crystal & space group & case & theory & result \\
\hline
Ba2MgAg3Sn4 & C222 & Al substituting for Sn (site 1 of 3), 1 in 12 & DFT-HSE06 & DOS within ~0.4 eV of E$_F$ 0.362 states/eV per atom \\
NbFeB4 & P6/mmm & Ni substituting for Fe, 1 in 4 & DFT-PBEsol & substitutional energy 0.53 eV \\